{"compound": "CoLi8O6", "space_group": "P6_3cm", "system": "uniaxial [0001] strain of -1%", "method": "PBE", "volume [Å³ per atom]": 9.4}
{"compound": "GaHgSe2Br", "space_group": "P2/m", "system": "at the lattice parameters of CdGaSe2Br", "method": "PBEsol", "remark": "doubtful", "density of states within about 0.2 eV of the Fermi level [states/eV per atom]": 0.054}
{"compound": "SiC3", "space_group": "P-4m2", "system": "+3% biaxial strain in the (001) plane", "method": "TPSS", "theoretical smallest direct gap [eV]": 1.770}
{"compound": "TlInSe2", "space_group": "I4/mcm", "method": "MACE-MPA-0 (machine-learned potential)", "energy of formation [eV per atom]": -0.22}
{"compound": "SnNbSe2Te2", "space_group": "P2/m", "method": "PBE", "remark": "doubtful: it includes the strain energy of another functional's geometry", "energy of formation [eV per atom]": -0.37}
{"compound": "hexagonal close-packed copper", "system": "under an applied pressure of 9 GPa", "method": "rSCAN", "density of states within about 0.2 eV of the Fermi level [states/eV per atom]": 0.293, "mean Fermi velocity [10⁵ m/s]": 10.74}
{"compound": "Ag6TeSe5", "space_group": "P3m1", "system": "uniaxial [0001] strain of +0.75%", "method": "PBEsol", "mean transverse strain [%]": -0.235}
{"compound": "Al2CoRu", "space_group": "Fm-3m", "method": "PBEsol", "mean Fermi velocity [10⁵ m/s]": 4.700}
{"compound": "wurtzite zinc sulfide", "method": "LDA", "theoretical smallest direct gap [eV]": 2.448, "experiment": "band gap 3.91 eV (2H, 2 K, gap at Gamma)"}
{"compound": "strontium titanate", "space_group": "R3m", "system": "at the lattice parameters of BaTiO3", "method": "PBEsol", "mean electron mass [electron masses]": 1.43, "experiment": "SrTiO3 (phase not stated): electron mass 5 m_e (1.4e+20 carriers per cm³, 0.3 to 4 K, density-of-states, all ellipsoids, n-type, electronic heat capacity)"}
{"compound": "ZnMnNa2Sb2", "space_group": "P-4m2", "system": "(001) plane strained biaxially by +3%, remaining dimensions unchanged", "method": "PBE", "theoretical band gap [eV]": 0.41}
{"compound": "GaSc3O6", "space_group": "R-3", "method": "r2SCAN", "theoretical band gap [eV]": 4.69}